Computed values

Compound & Symmetry & Case & Method & Result \\
\hline
NaSr$_{2}$(SO$_{4}$)(SeO$_{4}$)(OH) & P3$_{1}$21 & - & DFT-r2SCAN & elastic shear modulus 27 GPa; tensile modulus 69 GPa \\
dehydrated dioptase (CuSiO$_{3}$) & - & - & r²SCAN+U+rVV10 & magnetic moment per atom 0.00 μB/atom \\
LuIn3Se6 & R3 & no spin & r²SCAN+rVV10 & density ρ 6.36 g/cm^3; cohesive energy 3.84 eV/atom \\
Ni$_{5}$OF$_{8}$ & P$\bar{1}$ & - & r²SCANh & magnetic moment per atom 0.00 μB/atom \\
CeGe7O16 & C2 & (10-1) surface & DFT-r2SCAN & surface formation energy 1.01 J m-2 \\
TlHo$_{2}$(AsO$_{4}$)$_{3}$ & I4$_{1}$/a & - & r²SCAN+rVV10 & electron DOS mass 0.43 m₀; valence-band DOS effective mass 7.86 m₀; minimum energy separation to the next conduction band for states near the CBM 0.29 eV; electron effective mass in the lightest direction 0.43 m₀; maximum directional electron effective mass 0.48 m₀; energy separation between the CBM and the opposite-spin conduction band edge 0.00 eV \\
Rh4GeB & Pnma & - & DFT-r2SCAN & formation energy per atom -0.31 eV/atom \\
LiGeSiN$_{3}$ & Cc & - & DFT-r2SCAN & computed minimum direct band gap 4.79 eV \\
Rh$_{5}$InAs$_{2}$ & Pbam & - & r²SCAN+rVV10 & density ρ 10.46 g/cm^3; ΔE vs. competing phases 252 meV per atom; cohesive energy 5.01 eV/atom; electronic DOS g(E$_{F}$) 0.85 per eV per atom \\
Rh$_{3}$In$_{3}$Sn & P2$_{1}$/m & - & DFT-r2SCAN & K$_{0}$ 140 GPa \\
In8Al4SbAs11 & Pm & - & r²SCAN+rVV10 & formation energy per atom -0.41 eV/atom \\
Ba3NTe & Imma & - & DFT-r2SCAN & density ρ 4.86 g/cm^3; ΔE vs. competing phases 29 meV per atom; cohesive energy 3.81 eV/atom; electronic DOS g(E$_{F}$) 0.14 per eV per atom \\
AgTi8P4S8 & R-3m & - & DFT-r2SCAN & elastic shear modulus 30 GPa; tensile modulus 76 GPa \\
BiSe$_{2}$ & C2/m & neutral Va$_{Bi}$, Bi-rich & r²SCAN+rVV10 & E$_{f}$ 2.36 eV \\
KWO$_{3}$ & Pn$\bar{3}$ & - & r²SCAN+rVV10 & density ρ 6.42 g/cm^3; ΔE vs. competing phases 97 meV per atom; cohesive energy 5.87 eV/atom \\
Ag2SiS3 & Cmc21 & - & r²SCAN+rVV10 & magnetic moment per atom 0.00 μB/atom \\